Compound, Symmetry, Case, Method, θ_D from elastic constants [K], expt.
orthorhombic Ga₄PAs₂Sb, "Pmm2, no. 25", -, GFN1-xTB (tight binding), 281.2, -
trigonal ordered GaP₀.₅As₀.₅, "P3m1, no. 156", -, r2SCAN meta-GGA, 395.1, -
tetragonal zinc germanium arsenide, "P4̄m2, no. 115", -, DFT-LDA, 312.0, ZnGeAs2 (I-42d): Debye temperature = 263 K (from elastic constants)
Zr3GeO8, P2/m, on the lattice of Sn3GeO8, DFT (PBE), 611.9, -
tetragonal NaAgTe, "P4/nmm, no. 129", -, DFT (PBE), 163.9, -
tetragonal NbSF₂, "P4/mmm, no. 123", -, DFT (PBEsol), 449.7, -
tetragonal Pb₂AlTaO₆, "P4/mmm, no. 123", -, DFT-LDA, 493.7, -
cubic copper, "Fm3̄m, no. 225", -, GFN1-xTB (tight binding), 219.4, "Debye temperature = 315 K (3-layer polytype, calorimetric, Debye curve matched to heat capacity at half of 3R)"
Ga2AlNAs2, P3m1, -, DFT-LDA, 364.4, -
orthorhombic Ta₂S₅, "Pmmn, no. 59", -, DFT (PBEsol), 164.6, -
Ga6PNAs4, Pmm2, -, PET-OMat-S (machine-learned potential), 349.4, -
GaAlAs2, P3m1, -, DFT (PBE), 347.2, -